We ran B2GP-PLYP-D3(BJ)//ωB97X-D3(BJ) on gaseous Ni(CO)2(NCMe) (name: (acetonitrile)dicarbonylnickel) (remark: not checked against measurements) and found that its anion vertical detachment energy is 0.43 eV.